| crystal | symmetry | method | bulk modulus [GPa] |
|---|---|---|---|
| Ba2SiO4 | Pnma | r²SCAN | 65 |